First-principles data

At the r2SCAN with HSE06 band edges level, a vacancy on the oxygen sublattice in NASICON-type rubidium zirconium phosphate (36f site at (0.03, 0.2, 0.9)) shows a transition level (2+/0) above Ev of 3.03 eV, a transition level (2+/0) below Ec of 3.30 eV, an acceptor level (0/−) above Ev of 5.64 eV, an acceptor level (0/−) below Ec of 0.69 eV, a double acceptor level (−/2−) above Ev of 6.28 eV and a double acceptor level (−/2−) below Ec of 0.05 eV.
At the HSE06 level, the complex formed by carbon replacing nitrogen and sulfur replacing nitrogen in w-aluminum nitride shows a double donor level (2+/+) above Ev of 0.40 eV, a double donor level (2+/+) below Ec of 5.20 eV, a donor level (+/0) above Ev of 1.35 eV and a donor level (+/0) below Ec of 4.25 eV.
According to HSE06, fluorine replacing sulfur in hexagonal KAg5S3 (P-62c, no. 190) (6h position, fractional coordinates 0.09, 0.87, 0.25) has a donor level (+/0) above Ev of 1.18 eV and a donor level (+/0) below Ec of 0.03 eV.
At the DD-RSH-CAM level, lanthanum replacing strontium in tetragonal SrAu2O4 (I4_1/a, no. 88) (remark: further charges may be stable) shows a donor level (+/0) above Ev of 3.34 eV and a donor level (+/0) below Ec of 0.87 eV.